First-principles data

Compound, Symmetry, System, experiment, Theory, Remark, Result
Mo₂RuNb, "Imm2, orthorhombic", -, -, GGA-PBEsol, -, Poisson's ratio (Hill average) 0.320; longitudinal speed of sound in a polycrystal 6.239 km/s; transverse speed of sound in a polycrystal 3.208 km/s; elastic Debye temperature 430.1 K
LaPtPb3, I4mm, -, -, N12, -, formation energy -0.30 eV/atom
Ru₂VNb₃, "Pm, monoclinic", -, -, GGA-PBEsol, -, density of states within about 0.4 eV of the Fermi level 0.911 states/eV per atom; highest zone-centre vibration of the computed cell 278.0 cm⁻¹; energy of mixing from V2Ru and Nb2Ru in the I4/mmm structure 35.47 meV/atom
Zn6SeS5, P31m, -, -, GGA-PBEsol, -, mean lattice thermal conductivity at 300 K 22.67 W/(m K); lattice thermal conductivity across the c axis at 300 K 22.70 W/(m K); lattice thermal conductivity along the c axis at 300 K 22.61 W/(m K); mean lattice thermal conductivity at 300 K with a single isotope of each element 24.25 W/(m K)
zinc blende ScN, -, -, ScN (Fm-3m): band gap 0.9 eV, DD-r2SCANH, -, theoretical band gap 4.01 eV
Ba3SiSe5, I4/mcm, -, -, MACE-MPA-0 (machine-learned potential), -, bulk modulus 35 GPa
Cu₇Ag, "P4/mmm, tetragonal", -, -, r2SCAN+SOC, -, formation energy 0.05 eV/atom
Na₂SiTeO₆, "R3, rhombohedral", -, -, DFT-LDA, doubtful, hole mass (harmonic mean over directions) 5.036 m_e
ordered Sn₀.₁Si₀.₉, "I-4, tetragonal", -, -, GGA-PBEsol, -, bulk modulus 86 GPa
B2 RuAl, Pm-3m, -0.75% biaxial strain in the (110) plane, -, r2SCAN+SOC, -, density of states within about 0.2 eV of the Fermi level 0.737 states/eV per atom; mean Fermi velocity 5.815 10⁵ m/s
Cd₄BeS₄Se, "R3m, rhombohedral", -, -, MACE-MPA-0 (machine-learned potential), -, lowest optical phonon at the zone centre (negative if imaginary) 21.51 cm⁻¹
CdIr₅, "P4/mmm, tetragonal", -, -, HSE, -, elastic constant C33 426.6 GPa; elastic constant C44 118.2 GPa; Poisson's ratio (Hill average) 0.286; longitudinal speed of sound in a polycrystal 4.897 km/s; transverse speed of sound in a polycrystal 2.681 km/s; elastic Debye temperature 362.4 K